formula, symmetry, method, density [g/cm³], mean distance to the nearest neighbour [Å], lattice constant a [Å], lattice constant b [Å], lattice constant c [Å], mean distance from the Cu site to its 6 nearest neighbours [Å]
Mg5CuO6, "Cmmm, No. 65", GGA-PBEsol, 4.186, 2.095, 4.201, 12.64, 4.201, 2.110